Computed values

Q: What does AMSET without the carriers' screening of phonons (r2SCAN's bands fitted to HSE06's, with spin-orbit coupling) give for Li2WO4 (Fd-3m) (temperature: 600, bands: hse06, carriers: electrons, doping: 19)?
A: The n-type Seebeck coefficient S (10¹⁹ cm⁻³, 600 K, AMSET) is -555 uV/K, the n-type PF_max at 600 K calculated with AMSET is 1.9 μW/(cm K²), the maximum n-type power factor along the best axis at 600 K (AMSET) is 1.9 μW/(cm K²), the thermoelectric power factor (PF) anisotropy ratio, best/worst axis, with electron doping optimised for the best axis (AMSET, T = 600 K) is 1.0 and the peak n-type ZT at 600 K with an assumed lattice thermal conductivity is 0.11.

Q: What does AMSET without the carriers' screening of phonons (r2SCAN's bands fitted to HSE06's, with spin-orbit coupling) give for GaAgTeSe (I212121, #24)?
A: The n-type Seebeck coefficient S (10¹⁹ cm⁻³, 600 K, AMSET) is -140 uV/K, the polar optical phonon scattering rate of electrons in the pure crystal at 600 K is 40.9 per ps, the ratio of POP to total scattering rate for electrons in the pristine crystal at T = 600 K is 92 % and the electrical conductivity at an electron concentration of 10¹⁹ cm⁻³ and 600 K (AMSET) is 314 S/cm.

Task: estimate the AMSET without the carriers' screening of phonons (r2SCAN's bands fitted to HSE06's, with spin-orbit coupling) result for defect chalcopyrite In2ZnTe4.
Answer: n-type Seebeck coefficient S (10¹⁹ cm⁻³, 600 K, AMSET) -245 uV/K, polar optical phonon scattering rate of electrons in the pure crystal at 600 K 57.4 per ps, ratio of POP to total scattering rate for electrons in the pristine crystal at T = 600 K 91 % and electrical conductivity at an electron concentration of 10¹⁹ cm⁻³ and 600 K (AMSET) 135 S/cm

Q: What does AMSET without the carriers' screening of phonons (r2SCAN's bands fitted to HSE06's, with spin-orbit coupling) give for CuNa3Te2 (Pnma, #62) (temperature: 600, bands: hse06, carriers: electrons, doping: 19)?
A: The n-type Seebeck coefficient S (10¹⁹ cm⁻³, 600 K, AMSET) is -200 uV/K, the n-type PF_max at 600 K calculated with AMSET is 2.6 μW/(cm K²), the maximum n-type power factor along the best axis at 600 K (AMSET) is 3.2 μW/(cm K²), the thermoelectric power factor (PF) anisotropy ratio, best/worst axis, with electron doping optimised for the best axis (AMSET, T = 600 K) is 1.5 and the peak n-type ZT at 600 K with an assumed lattice thermal conductivity is 0.14.

Task: estimate the AMSET without the carriers' screening of phonons (r2SCAN's bands fitted to HSE06's, with spin-orbit coupling) result for Sn2SeS (Pmc21, #26) (temperature: 600, bands: hse06, carriers: electrons, doping: 19).
Answer: n-type Seebeck coefficient S (10¹⁹ cm⁻³, 600 K, AMSET) -272 uV/K, n-type PF_max at 600 K calculated with AMSET 16.6 μW/(cm K²), maximum n-type power factor along the best axis at 600 K (AMSET) 45.6 μW/(cm K²), thermoelectric power factor (PF) anisotropy ratio, best/worst axis, with electron doping optimised for the best axis (AMSET, T = 600 K) 4.7 and peak n-type ZT at 600 K with an assumed lattice thermal conductivity 0.49

Task: estimate the AMSET without the carriers' screening of phonons (r2SCAN's bands fitted to HSE06's, with spin-orbit coupling) result for ZnMg4Se5 (I-4, #82) (temperature: 600, bands: hse06, carriers: electrons, doping: 19).
Answer: n-type Seebeck coefficient S (10¹⁹ cm⁻³, 600 K, AMSET) -190 uV/K, n-type PF_max at 600 K calculated with AMSET 3.2 μW/(cm K²), maximum n-type power factor along the best axis at 600 K (AMSET) 3.2 μW/(cm K²), thermoelectric power factor (PF) anisotropy ratio, best/worst axis, with electron doping optimised for the best axis (AMSET, T = 600 K) 1.0 and peak n-type ZT at 600 K with an assumed lattice thermal conductivity 0.17

Q: What does AMSET without the carriers' screening of phonons (r2SCAN's bands fitted to HSE06's, with spin-orbit coupling) give for AgCsTe2 (C2/m, #12)?
A: The n-type Seebeck coefficient S (10¹⁹ cm⁻³, 600 K, AMSET) is -432 uV/K, the polar optical phonon scattering rate of electrons in the pure crystal at 600 K is 170.8 per ps, the ratio of POP to total scattering rate for electrons in the pristine crystal at T = 600 K is 90 % and the electrical conductivity at an electron concentration of 10¹⁹ cm⁻³ and 600 K (AMSET) is 27 S/cm.

Task: estimate the AMSET without the carriers' screening of phonons (r2SCAN's bands fitted to HSE06's, with spin-orbit coupling) result for YCuTe2 (P3m1) (temperature: 600, bands: hse06, carriers: electrons, doping: 19).
Answer: n-type Seebeck coefficient S (10¹⁹ cm⁻³, 600 K, AMSET) -478 uV/K, n-type PF_max at 600 K calculated with AMSET 44.9 μW/(cm K²), maximum n-type power factor along the best axis at 600 K (AMSET) 66.7 μW/(cm K²), thermoelectric power factor (PF) anisotropy ratio, best/worst axis, with electron doping optimised for the best axis (AMSET, T = 600 K) 30.2 and peak n-type ZT at 600 K with an assumed lattice thermal conductivity 1.19